Computed values

## Zr2MgAl (space group Cmmm, No. 65), at the lattice parameters of Zr2ZnAl
PBEsol+SOC results
average DOS within approximately ±0.2 eV of the Fermi level: 0.805 states/eV per atom

## BaIn2Ga2 (space group I4/mmm, No. 139), P = 4 GPa
r²SCAN+SOC results
average DOS within approximately ±0.2 eV of the Fermi level: 0.196 states/eV per atom

## LaPd2Ga3 (space group P6/mmm), on the lattice of LaCu2Ga3
hybrid DFT (HSE06) results
average DOS within approximately ±0.2 eV of the Fermi level: 0.355 states/eV per atom

## ScZr2Si (space group I-4m2, No. 119), at the lattice parameters of ScZr2Al
vdW-DF results
average DOS within approximately ±0.2 eV of the Fermi level: 1.121 states/eV per atom
mean carrier speed at the Fermi energy: 2.542 10⁵ m/s

## W2GaSi3 (space group P4mm, No. 99)
HSE03 results
average DOS within approximately ±0.2 eV of the Fermi level: 0.279 states/eV per atom

## InCu2Bi (space group Pmmn, No. 59)
DFT (PBEsol) results
average DOS within approximately ±0.2 eV of the Fermi level: 0.326 states/eV per atom
polycrystalline shear modulus in the Voigt-Reuss-Hill approximation: 30.79 GPa
Hill-averaged Young's modulus: 82.29 GPa
Poisson's ratio (Hill): 0.336
polycrystalline longitudinal sound velocity: 3.599 km s⁻¹
polycrystalline shear wave velocity: 1.788 km s⁻¹

## Mo2RuNi (space group P4/mmm, No. 123)
hybrid DFT (HSE06) results
average DOS within approximately ±0.2 eV of the Fermi level: 0.440 states/eV per atom
mean carrier speed at the Fermi energy: 6.764 10⁵ m/s

## TaNbPt2 (space group C2/m, No. 12), +2.4% (001) biaxial strain
DFT (PBEsol) results
average DOS within approximately ±0.2 eV of the Fermi level: 0.846 states/eV per atom
E(ε) − E(0): 26.71 meV atom⁻¹
⟨σ∥⟩ (tension positive): 10.54 GPa

## α-zirconium, [11-20]–[0001] shear strain: +3%
SCAN results
average DOS within approximately ±0.2 eV of the Fermi level: 0.942 states/eV per atom
mean carrier speed at the Fermi energy: 3.332 10⁵ m/s

## La4Co2Zn2BC (space group I4/mmm, No. 139)
DFT (PBEsol) results
average DOS within approximately ±0.2 eV of the Fermi level: 0.645 states/eV per atom

## HfNi6Sb (space group P4/mmm)
optB88-vdW results
average DOS within approximately ±0.2 eV of the Fermi level: 0.519 states/eV per atom

## L12 Ni3Fe (space group Pm-3m, No. 221)
hybrid DFT (HSE06) results
average DOS within approximately ±0.2 eV of the Fermi level: 0.172 states/eV per atom
DOS spin polarization near EF: 29.34 %
maximum local spin moment: 3.569 Bohr magnetons
experiment: ordered moment 3.1 μB (single crystal, for Fe, 300 K, atomically ordered, neutron scattering)

## MnP-type nickel germanide, (001)-plane biaxial strain: -3%, cell clamped out of plane
LAK results
average DOS within approximately ±0.2 eV of the Fermi level: 0.289 states/eV per atom

## TiNbP2 (space group P-3m1, No. 164)
optB88-vdW results
average DOS within approximately ±0.2 eV of the Fermi level: 0.874 states/eV per atom
mean carrier speed at the Fermi energy: 2.826 10⁵ m/s

## TaIr (space group Pnma)
rev-vdW-DF2 results
average DOS within approximately ±0.2 eV of the Fermi level: 0.548 states/eV per atom

## RhAg4 (space group I4/m, No. 87), +2.4% strain along [001], no Poisson relaxation
DFT (r2SCAN) results
average DOS within approximately ±0.2 eV of the Fermi level: 0.425 states/eV per atom
E(ε) − E(0): 4.451 meV atom⁻¹
uniaxial stress (tension positive): 3.510 GPa

## Ni3AuSn2 (space group P6/mmm, No. 191), at the lattice parameters of Ni3InSn2
DFT (PBEsol) results
average DOS within approximately ±0.2 eV of the Fermi level: 0.605 states/eV per atom
maximum local spin moment: 0.000 Bohr magnetons
isotropically averaged Drude plasma energy: 4.531 eV
intraband plasma energy for polarisation parallel to the basal plane: 3.517 eV
c-axis Drude plasma frequency: 6.070 eV
ρ0λ averaged over transport directions: 14.75 10⁻¹⁶ Ω m²

## Ta4CP (space group C2/m, No. 12)
DFT (r2SCAN) results
average DOS within approximately ±0.2 eV of the Fermi level: 0.392 states/eV per atom

## PdIn (space group Pm-3m), +2% biaxial strain in the (111) plane
DFT (LDA) results
average DOS within approximately ±0.2 eV of the Fermi level: 0.361 states/eV per atom
mean carrier speed at the Fermi energy: 9.755 10⁵ m/s
E(ε) − E(0): 8.546 meV atom⁻¹
⟨σ∥⟩ (tension positive): 4.319 GPa

## Cr6PdPtN2 (space group Fm-3m), +4.5% shear strain between [001] and [110]
DFT (r2SCAN) results
remark: doubtful: two programs disagree under PBEsol
average DOS within approximately ±0.2 eV of the Fermi level: 0.764 states/eV per atom
maximum local spin moment: 1.629 Bohr magnetons
E(ε) − E(0): -63.91 meV atom⁻¹

## ZrW3Ge2 (space group I4mm, No. 107)
DFT (PBEsol) results
average DOS within approximately ±0.2 eV of the Fermi level: 0.520 states/eV per atom
polycrystalline shear modulus in the Voigt-Reuss-Hill approximation: 29.10 GPa
Hill-averaged Young's modulus: 82.16 GPa
elastic stiffness coefficient c11: 145.7 GPa
elastic stiffness coefficient c12: 142.7 GPa
elastic stiffness coefficient c13: 143.5 GPa

## MoNb2TaC4 (space group Pmmm, No. 47)
hybrid DFT (HSE06) results
average DOS within approximately ±0.2 eV of the Fermi level: 0.337 states/eV per atom

## ZrNi2Si2 (space group I4/mmm, No. 139), at the lattice parameters of TaNi2Si2
hybrid DFT (HSE06) results
average DOS within approximately ±0.2 eV of the Fermi level: 0.457 states/eV per atom

## Sc2InC (space group R3m, No. 160)
DFT (PBEsol) results
average DOS within approximately ±0.2 eV of the Fermi level: 0.618 states/eV per atom
mean carrier speed at the Fermi energy: 3.053 10⁵ m/s

## NbMoN (space group Pmn21, No. 31)
BEEF-vdW results
average DOS within approximately ±0.2 eV of the Fermi level: 0.705 states/eV per atom

## Pb2C (space group I-4m2, No. 119)
hybrid DFT (HSE06) results
remark: doubtful
average DOS within approximately ±0.2 eV of the Fermi level: 0.403 states/eV per atom

## Ca2Ru (space group Fm-3m)
WC results
average DOS within approximately ±0.2 eV of the Fermi level: 1.005 states/eV per atom
mean carrier speed at the Fermi energy: 1.539 10⁵ m/s

## La2PdZnAs2O2 (space group P-4m2, No. 115), +1.6% uniaxial deformation along [100]
rev-vdW-DF2 results
average DOS within approximately ±0.2 eV of the Fermi level: 0.448 states/eV per atom

## YGaAl2 (space group P4/mmm, No. 123)
MS-B86bl results
average DOS within approximately ±0.2 eV of the Fermi level: 0.397 states/eV per atom

## LaYPt2 (space group Amm2, No. 38), (001)-plane biaxial strain: +1.6%, cell clamped out of plane
MS-B86bl results
average DOS within approximately ±0.2 eV of the Fermi level: 0.669 states/eV per atom
mean carrier speed at the Fermi energy: 4.674 10⁵ m/s
E(ε) − E(0): 7.109 meV atom⁻¹
⟨σ∥⟩ (tension positive): 2.989 GPa

## ZrTiSi (space group P4/nmm, No. 129)
DFT (LDA) results
average DOS within approximately ±0.2 eV of the Fermi level: 0.883 states/eV per atom

## TiAg2Al3 (space group Pm, No. 6)
WC results
average DOS within approximately ±0.2 eV of the Fermi level: 0.391 states/eV per atom